ScRhCuSn [F-43m] by r2SCAN → mean Sc Bader volume 10.4 Å^3, mean Rh Bader volume 21.0 Å^3, mean Cu Bader volume 14.7 Å^3, mean Sn Bader volume 19.5 Å^3
O₆PdSrY₂ [P2₁/c] by r2SCAN → mean Y Bader volume 13.1 Å^3, mean Sr Bader volume 16.3 Å^3, mean Pd Bader volume 11.1 Å^3, mean O Bader volume 13.8 Å^3
Mg2Co3Ge [P63/mmc] by r2SCAN → mean Mg Bader volume 5.6 Å^3, mean Co Bader volume 17.1 Å^3, mean Ge Bader volume 20.0 Å^3
C7H3N4I [P21] by r2SCAN+rVV10 → mean C Bader volume 10.1 Å^3, mean H Bader volume 6.4 Å^3, mean N Bader volume 15.1 Å^3, mean I Bader volume 41.3 Å^3
C₃₀H₄₄N₂O₄ [P1̄] by r2SCAN+rVV10 → mean C Bader volume 8.9 Å^3, mean H Bader volume 6.6 Å^3, mean O Bader volume 15.3 Å^3, mean N Bader volume 13.4 Å^3
Nb₂Se₂TaTe₄ [P3m1] by r2SCAN+rVV10 → mean Ta Bader volume 14.8 Å^3, mean Nb Bader volume 15.6 Å^3, mean Te Bader volume 33.3 Å^3, mean Se Bader volume 30.1 Å^3
CuZn2AsO6 [C2/c] by r2SCAN → mean Cu Bader volume 8.1 Å^3, mean Zn Bader volume 10.2 Å^3, mean As Bader volume 5.9 Å^3, mean O Bader volume 11.7 Å^3
O₁₁Sr₄Ti₄ [Amm2] by r2SCAN+U → mean Sr Bader volume 16.0 Å^3, mean Ti Bader volume 8.7 Å^3, mean O Bader volume 13.0 Å^3
Mn₃Ni₁₂Ta [P4/mmm] by r2SCAN → mean Ta Bader volume 12.2 Å^3, mean Mn Bader volume 10.2 Å^3, mean Ni Bader volume 11.7 Å^3
NiO₉Se₃ [Cc] by r2SCAN+U → mean Ni Bader volume 8.9 Å^3, mean Se Bader volume 11.1 Å^3, mean O Bader volume 15.8 Å^3
Cu₂MnTe₄ [Imma] by r2SCAN → mean Cu Bader volume 15.1 Å^3, mean Mn Bader volume 12.4 Å^3, mean Te Bader volume 32.6 Å^3
F₄GaLi [Cmmm] by r2SCAN → mean Li Bader volume 2.9 Å^3, mean Ga Bader volume 6.6 Å^3, mean F Bader volume 13.2 Å^3